Simulation summary

We ran DFT-r2SCAN on Ni3Pt4Al in I4/mmm (remark: metallic, and in good metals electrons carry most of the heat) and found that its carrier thermal conductivity LσT at 300 K calculated with PBEsol is 43 W/m·K, its B/G ratio is 2.42, its longitudinal acoustic velocity is 4.75 km s⁻¹, its transverse sound velocity is 2.45 km s⁻¹, its Debye sound velocity v_D is 2.74 km s⁻¹, its Debye characteristic temperature is 344 K and its glass limit of κ_lat is 0.95 W/m·K.